Computed values

Formula; Symmetry; Method; Result
Au2 N2 Zr3; P6_3/mmc; r2SCAN; E_form -1.23 eV/atom
Ir3 Pt1 Sb4; P6_3/mmc; r2SCAN; V/N 19.9 Å3/atom